Formula & Space group & Case & Theory & Result & experiment \\
\hline
BiTiOsO$_{6}$ & Pna2$_{1}$ & - & HSE06 & E$_{form}$ -1.8 eV/atom & - \\
AlSi$_{3}$C$_{3}$N & P3m1 & (11-20) surface & r²SCAN & VBM depth below vacuum 5.2 eV & - \\
WIr3Si4 & P21/m & - & r²SCAN & mean atomic volume 14 A^3/atom & - \\
ZnScNb$_{2}$N$_{5}$ & P3m1 & - & r²SCAN & mean atomic volume 12 A^3/atom & - \\
Co$_{4}$As$_{11}$Te & Cm & - & r²SCAN & theoretical density 6.89 g/cm3; energy above the convex hull of competing phases 52 meV atom⁻¹; cohesive energy E$_{c}$ 3.52 eV/atom; total DOS at the Fermi energy 0.29 per eV per atom & - \\
Ti8C3N4 & C2/m & (001) surface & r²SCAN & surface energy 1.8 J/m^2 & - \\
CaMg$_{3}$Nb$_{5}$ & P3m1 & - & r²SCAN & mean atomic volume 20 A^3/atom & - \\
InAl$_{2}$As$_{3}$ & Imm2 & light: lamp, lifetime: 1, gap: HSE06, bands: semilocal & AMSET (on r2SCAN's bands) & μ$_{e}$ in the photovoltaic cell 1219.7 cm² V⁻¹ s⁻¹; hole mobility in the cell 179.6 cm² V⁻¹ s⁻¹ & - \\
Ge3MoN4 & P-1 & - & r²SCAN & E$_{form}$ -0.2 eV/atom & - \\
Li6Ni2CuN3 & P-3m1 & (10-10) surface & r²SCAN & surface energy 0.5 J/m^2 & - \\
ScPtAs & F-43m & - & r2SCAN+rVV10 & G-modulus 52 GPa; modulus of elasticity in tension 137 GPa & - \\
La$_{2}$MgPtSe$_{5}$ & P2$_{1}$/c & - & r2SCAN+rVV10 & E$_{form}$ -1.7 eV/atom & - \\
AgAlSiS$_{4}$ & I-4 & - & r²SCAN & theoretical density 3.12 g/cm3; energy above the convex hull of competing phases 7 meV atom⁻¹; cohesive energy E$_{c}$ 4.12 eV/atom & - \\
Co$_{3}$Si$_{5}$ & C2/m & (40-1) surface, non-spin-polarized & r²SCAN & surface energy 1.6 J/m^2 & - \\
V$_{7}$CrGa$_{4}$N$_{4}$ & Pm & - & r²SCAN & E$_{form}$ -0.8 eV/atom & - \\
strontianite (strontium carbonate) & - & - & r²SCAN & E$_{form}$ -2.5 eV/atom & formation enthalpy = -1220.1 kJ/mol, or -2.5291 eV/atom (298 K) \\